First-principles data

m-HfO2, Au substitutional on Hf, total magnetic moment 0 μB for q = -1 and 1 μB for q = -2 by HSE (remark: such values missed their lab check) → structural relaxation energy of the q = -1 state from the atomic positions of the q = -2 state 1.34 eV, SHR in charge state -1, from the geometry of charge state -2 29, effective phonon energy at charge -1, -1/-2 configuration coordinate 41 meV, structural relaxation energy of the q = -2 state from the atomic positions of the q = -1 state 1.39 eV, SHR in charge state -2, from the geometry of charge state -1 33, effective phonon energy at charge -2, -1/-2 configuration coordinate 37 meV